Calculated properties

Calculations on the reaction PtCl2(CO)2* → PtCl2(CO)* + CO* on Si-terminated PtSi(011) (axes b < a < c) precovered with 15.8 Si per nm² (1.58 nm² cell) with optB88-vdW//rev-vdW-DF2 (remark: the same calculation in rev-vdW-DF2 missed its lab check on clean surfaces' barriers; the search may have missed a lower arrangement of the layer; only an estimate, as no saddle converged) yield a TS energy vs. gas-phase reactant of -1.21 eV.
With harmonic transition-state theory on optB88-vdW//rev-vdW-DF2, we obtain for SiI3N(C(CH3)(NCH(CH3)2))(CH(CH3)2)* → SiI2N(C(CH3)(NCH(CH3)2))(CH(CH3)2)* + I* on the Co/Si-terminated CoSi2(110) surface (remark: the same calculation in rev-vdW-DF2 missed its lab check on barriers; further bonds break past the saddle) a log10 kb (s⁻¹ per site, unit coverages) at 300 °C of -5.2 and a log10 of the reaction probability per gas-surface collision at 300 °C of -0.1.
Calculations on an intermediate of the gas-phase oxidative addition Rh(MeCp) + SiHCl3 → RhH(SiCl3)(MeCp) (triplet electronic state, with both the bonds the reaction breaks and those it forms) with PW6B95-D3(BJ)//ωB97X-D3(BJ) (remark: not checked against measurements) yield an enthalpy change from the free reactants at 298 K of -136.2 kJ mol⁻¹.
With HISS, we obtain for the Pt_Si–H complex near the Si(001)/Si3N4 interface (distance from interface 1 into the Si: 3.9 Å) (remark: one site in one model; not checked against measurements) a dissociation energy for release of a free H atom, defect charge q = +1 in both initial and final states of 2.33 eV, a dissociation energy for release of a free H atom, defect charge q = 0 in both initial and final states of 2.09 eV, a dissociation energy for release of a free H atom, defect charge q = -1 in both initial and final states of 2.47 eV, a dissociation energy for release of a free H atom, defect charge q = -2 in both initial and final states of 2.51 eV, an E_bind (isolated H atom reference, EF = E_VBM(Si), > 0 if bound) of 2.33 eV and an energy required to remove H as a free atom with EF at the center of the Si bandgap of 2.09 eV.
With r2SCAN, we obtain for an In atom (bonded to 6 O; 2.46 Å from the defect) (the higher in coupling of 2 such) at interstitial H (charge +1; as a hydroxyl; nearest metals In at 2.5 Å, In at 2.5 Å, In at 2.7 Å, Ga at 2.7 Å and Ga at 2.7 Å) in a-InGaO (In:Ga = 1:2) (remark: such values missed their lab check, which had only other elements; a learned potential made the glass) a ¹¹⁵In NQCC (C_Q) of -90 MHz and an EFG asymmetry parameter η of 0.17.
With r2SCAN+rVV10, we obtain for the reaction Si2Cl6(g) → Si2Cl5* + Cl* (dissociative adsorption; Si2Cl5 goes to the Si rest atom and Cl to the Si adatom) at an adatom and the nearest rest atom (bare Si and bare Si) on clean Si(111)-2×2 with adatoms (1.54 nm² cell) a ZPE(TS) − ZPE(adsorbed state) of 0.00 eV, a ΔZPE of the transition state relative to the separated reactants of 0.00 eV, a zero-point correction to E_ads before reaction of 0.01 eV and a change in the product's energy relative to the separated reactants on including ZPE of 0.05 eV.
Calculations on Ga adatom/4H-SiC(0001):H (one H on each outermost Si) with transition-state theory on r2SCAN+rVV10 (remark: this method missed its lab check on barriers; may depend on the cell and k-mesh; only a scale, as the barrier is under 3 kT) yield a rate constant k_hop(25 °C) per path, easiest direction of 3.1e+11 s⁻¹, a rate constant k_hop(100 °C) per path, easiest direction of 4e+11 s⁻¹, a rate constant k_hop(250 °C) per path, easiest direction of 5.4e+11 s⁻¹ and a rate constant k_hop(400 °C) per path, easiest direction of 6.4e+11 s⁻¹.
Calculations on an Al-site vacancy complexed with a Si atom occupying an Al lattice site in corundum (Al2O3) (q = 0, point group C3) with HSE06 at r2SCAN's lattice yield an average Si–O bond length over 3 bonds to the defect Si of 1.757 Å.